DFT results

Q: What does DFT-r2SCAN give for an O atom (bonded to 2 In and 1 Ga; 3.30 Å from the defect) at an O vacancy holding two H (charge +2; as one H on metal and a hydroxyl; the missing O was bonded to 2 In, 1 Ga and 1 Zn; nearest metals Ga at 1.9 Å, In at 2.2 Å, In at 2.6 Å, Zn at 2.6 Å and Zn at 3.5 Å) in amorphous InGaZnO4 of low density (4.75 g/cm³) (remark: such values missed their lab check; a learned potential made the glass)?
A: The ¹⁷O QCC (C_Q) is -5.39 MHz and the quadrupolar asymmetry parameter η_Q is 0.68.

Q: What does DFT-r2SCAN give for layered hexagonal (held flat) AlN with Gd on 8.33% of the cation sites (clamped to the wurtzite phase's (0001) plane at +3% biaxial strain, one quasi-random Al44Gd4N48 cell) (remark: not checked against measurements)?
A: The lattice constant a is 3.268 Å and the cell length c is 4.403 Å.